Simulation summary

r2SCAN meta-GGA predicts that In₄Y₃La in Pmma has a calculated band gap E_g of 0.00 eV. HSE06 hybrid DFT predicts that In₂TlRb₃O₆ in C2/m has a calculated band gap E_g of 2.84 eV. HSE06 hybrid DFT predicts that Ca₂B₅O₉Br in Pnn2 has a calculated band gap E_g of 6.98 eV. HSE06 hybrid DFT gives CrAgS₂ in R3m a calculated band gap E_g of 2.04 eV. HSE06 hybrid DFT predicts that Rh₃Sr₃P in C2/m has a calculated band gap E_g of 0.00 eV. HSE06 hybrid DFT predicts that CsCo2Se3 in Cmcm has a calculated band gap E_g of 0.00 eV. HSE06 hybrid DFT predicts that ScTlK₂Br₆ in R3 has a calculated band gap E_g of 3.98 eV. HSE06 hybrid DFT predicts that PaSr₂K₃O₆ in C2/m has a calculated band gap E_g of 5.40 eV. HSE06 hybrid DFT predicts that BaSrYBiO6 in F-43m has a calculated band gap E_g of 3.97 eV. r2SCAN+rVV10 predicts that AgRaTeF in P4/nmm has a calculated band gap E_g of 1.81 eV. HSE06 hybrid DFT gives U₄CeCN₄ in R3̄m a calculated band gap E_g of 0.00 eV. r2SCAN meta-GGA gives AgCuZr₂ in P4mm a calculated band gap E_g of 0.00 eV. HSE06 hybrid DFT gives V₃O₂F₆ in P1̄ a calculated band gap E_g of 2.21 eV. r2SCAN meta-GGA gives Cu3Sb(PO4)4 in Pm a calculated band gap E_g of 0.30 eV. HSE06 hybrid DFT gives Ti₃Te₄Se₂ in P3m1 a calculated band gap E_g of 0.00 eV. r2SCAN meta-GGA gives SrAg4Al4 in I4/m a calculated band gap E_g of 0.00 eV. HSE06 hybrid DFT gives UTl₂Cl₆ in C2/m a calculated band gap E_g of 3.19 eV. HSE06 hybrid DFT gives RuZnSr₂O₆ in C2/m a calculated band gap E_g of 0.58 eV. HSE06 hybrid DFT predicts that UAgBa₂O₆ in C2/m has a calculated band gap E_g of 1.77 eV. HSE06 hybrid DFT gives Cr2P5O16 in P2/c a calculated band gap E_g of 0.64 eV. HSE06 hybrid DFT gives C₂₈H₃₂Br₂CuN₈O₂ in P1̄ a calculated band gap E_g of 3.98 eV. HSE06 hybrid DFT gives V₂ScK₂RbO₈ in P3̄m1 a calculated band gap E_g of 4.72 eV. HSE06 hybrid DFT predicts that K2Mg2PoO6 in C2/m has a calculated band gap E_g of 3.45 eV. r2SCAN+U gives PuRb₂O₃ in C2/m a calculated band gap E_g of 1.47 eV.